2H-WSSe by PBE+D3(BJ) → relative energy vs. the P-6m2 ordering with 0% heteroatomic pairs -6.392 meV atom⁻¹
WSeTe (P-3m1, trigonal), P-3m1 ordered phase, 14% dissimilar pairs by MACE-MPA-0 (machine-learned potential) (remark: doubtful: it includes the strain energy of another functional's geometry) → relative energy vs. the P-6m2 ordering with 0% heteroatomic pairs -8.865 meV atom⁻¹
MoSeTe (P3m1, trigonal) by r²SCANh (remark: doubtful: it includes the strain energy of another functional's geometry) → relative energy vs. the P-6m2 ordering with 0% heteroatomic pairs -1.130 meV atom⁻¹